Calculated properties

Task: estimate the RPBE on rescaled r2SCAN geometries result for a freestanding [100]-oriented nanowire, 0.46 nm in diameter, of Ag in Fm-3m (4-atom repeat unit) (remark: not checked against measurements).
Answer: formation energy per atom relative to the parent bulk crystal at 0 K 0.785 eV/atom and surface excess energy based on nominal area at 0 K 0.80 J m⁻²